DFT results

amorphous Al2O3 with 7.2 OH per nm², butylphosphonic acid adsorbed, 1.11 nm² cell by r²SCAN+rVV10 (remark: one patch of a glass that a learned potential made; the slab has a lower form) -> d_min(O_molecule–Al_surface) 1.85 angstrom, d_min(H_molecule–O_surface) 1.35 angstrom, d_min(O_molecule–H_surface) 1.85 angstrom, maximum fractional increase in the molecule's O-H bond length upon adsorption 15 %, net molecular charge in the adsorbed state (Bader partitioning) -0.11 e